crystal & method & remark & base-10 logarithm of the per-site reverse rate constant in s⁻¹ at 300 °C and unit coverages \\
\hline
surface reaction TiCl* + H* → Ti* + HCl* on the Al-terminated Al$_{3}$Ti(110) surface & harmonic transition-state theory on optB88-vdW//rev-vdW-DF2 & the same calculation in rev-vdW-DF2 missed its lab check on barriers & 11.9 \\
splitting of SiI$_{2}$OH* into SiI$_{2}$* and OH* on the tetragonal MoSi$_{2}$(112) surface with silicon as the outermost layer & harmonic transition-state theory on r2SCAN+rVV10//rev-vdW-DF2 & the same calculation in rev-vdW-DF2 missed its lab check on barriers; a pose with a barely broken bond is lower; the saddle is mainly another motion than the bond's breaking & 8.9 \\
the reaction Mo(C2H4)I3* → MoI3* + C2H4* on Mo(110) & harmonic transition-state theory on optB88-vdW//rev-vdW-DF2 & the same calculation in rev-vdW-DF2 missed its lab check on barriers; a bond is so stretched that an adsorbate may be little more than its pieces; the barrier may be far too high, as the path may not begin at the reactant's lowest pose; only an estimate, as no saddle converged & 5.2 \\
the reaction Al(CH3)3I* + ScI2* → Al(CH3)2I* + Sc(CH3)I2* on Al/Sc-terminated Al3Sc(111) & harmonic transition-state theory on r2SCAN+rVV10//rev-vdW-DF2 & the same calculation in rev-vdW-DF2 missed its lab check on barriers; the saddle is only one stage's, and another may be higher; DFT didn't follow the whole path & 5.4 \\